{"compound": "rhombohedral Cd3SnSSe3", "space_group": "R3m", "method": "PET-OMat-S (machine-learned potential)", "volume [Å³ per atom]": 24.0}
{"compound": "BaMg2Cu2", "space_group": "I4/mmm", "method": "PET-OMat-S (machine-learned potential)", "volume [Å³ per atom]": 23.8}
{"compound": "hexagonal Sb2Te", "system": "(0001) plane strained biaxially by +3%", "method": "LDA", "volume [Å³ per atom]": 31.6}
{"compound": "Ru2HfSi", "space_group": "P4/mmm", "method": "r²SCAN", "volume [Å³ per atom]": 14.5}